Within DFT-LDA, MgCd2Cu2O5 (Cm) (remark: not the ground state) is found to have a magnetization M of 0.1 μB per atom.
Within r2SCAN meta-GGA, CsYMnCl6 (P-31c) is found to have a magnetization M of 0.6 μB per atom.
Within DFT (PBEsol), FePd6Sb (P4/mmm) (+1.5% biaxial strain in the (001) plane) is found to have a magnetization M of 0.6 μB per atom.
Ta3Nb4Fe (P4/mmm) (spins ferromagnetic) was studied in mBEEF, where its magnetization M equals 0.1 μB per atom.
Sr3V2Se7 (I4/mmm) was studied in HSE06 hybrid DFT, where its magnetization M equals 0.2 μB per atom.
Within HSE06 hybrid DFT, W5Mn3 (I4/mmm) is found to have a magnetization M of 0.7 μB per atom.
TiCo2Sn (P4/mmm) (+0.5% biaxial strain in the (001) plane) was studied in DFT-LDA, where its magnetization M equals 0.3 μB per atom. In experiments on unstrained TiCo2Sn (Fm-3m), the saturation moment per atom is 0.5 μB (low temperature compared to Tc, SQUID magnetometry).
Lu3FeO6 (Cmc21) was studied in r2SCAN meta-GGA, where its magnetization M equals 0.5 μB per atom.